First-principles data

formula	space group	system	method	remark	result
Cu4Ni	I4/m, No. 87	+2.4% (001) biaxial strain, out-of-plane dimension fixed	r2SCAN+rVV10	-	D(E) averaged from about 0.2 eV below to about 0.2 eV above E_F 0.425 states/eV per atom; strain energy E_s 14.37 meV/atom; average in-plane stress (tensile positive) 8.169 GPa
Al3Mg3Sb3SO2	Cm, No. 8	-	DFT-LDA	doubtful: it includes the strain energy of another functional's geometry	formation energy per atom -1.1 eV/atom
Ru6Nb3TaLa2	I4mm, No. 107	-	DFT (PBEsol)	-	D(E) averaged from about 0.4 eV below to about 0.4 eV above E_F 0.668 states/eV per atom; Voigt–Reuss–Hill shear modulus 58.07 GPa; aggregate Young's modulus Y (VRH) 154.0 GPa; highest Gamma-point phonon wavenumber of the calculated cell 249.4 1/cm; Poisson's ratio ν_H in the Hill approximation 0.326; polycrystalline longitudinal sound velocity 4.600 km s⁻¹
CaAg2Se2	I4/mmm	-	MS2	-	computed band-gap energy 0.6 eV
SnZrHf2Se8	P3m1, No. 156	shear strain of +1.2% between the [11-20] and [0001] directions	rVV10	without LO-TO splitting	highest-frequency Γ mode without LO–TO splitting 245 1/cm
GeSn2Si	Cm, No. 8	-	r2SCAN meta-GGA	-	average bond length from Si to its 4 closest atoms 2.594 Å; average bond length from Sn to its 4 closest atoms 2.694 Å
AgPdN2	R-3m, No. 166	-	r2SCAN meta-GGA	-	crystal density 8.004 g/cc; mean nearest-neighbor separation 2.048 Å; lattice parameter a 3.062 Å; lattice constant c 18.57 Å; average N-site bond length (4 nearest neighbors) 2.054 Å
TlIn2Hf	I-4m2, No. 119	-	optB88-vdW	-	computed band-gap energy 0.0 eV
Al2Ga3P4N	R3m, No. 160	-	DFT (PBEsol)	-	bulk modulus K 92 GPa
TiSi5Mo2Ru4	I4/mmm	-	PET-OMAD-S (machine-learned potential)	-	formation energy per atom -0.6 eV/atom
Hf3Si3N8	R-3m, No. 166	-	optB88-vdW	-	cell volume per atom 11 Å^3/atom
MgBa4Se5	R-3m, No. 166	-	PET-OMAD-S (machine-learned potential)	without LO-TO splitting	highest-frequency Γ mode without LO–TO splitting 237 1/cm
PbHfS3Te	P3m1, No. 156	-	HSE06 hybrid DFT	-	computed band-gap energy 0.0 eV
BiInCsH	P3m1, No. 156	-	r2SCAN meta-GGA	-	lattice parameter a 4.806 Å; lattice constant c 6.741 Å; crystal density 5.638 g/cc; mean nearest-neighbor separation 2.390 Å
MnWV2Ta2	P4mm, No. 99	-	PET-OMat-S (machine-learned potential)	without LO-TO splitting	highest-frequency Γ mode without LO–TO splitting 304 1/cm
BePb2S3	Immm, No. 71	-	HSE06 hybrid DFT	-	D(E) averaged from about 0.2 eV below to about 0.2 eV above E_F 0.048 states/eV per atom